First-principles data

According to HSE06, rhombohedral InGaCrAlO6 (R3) (ferromagnetic alignment) has a largest on-site spin moment of 2.428 μB.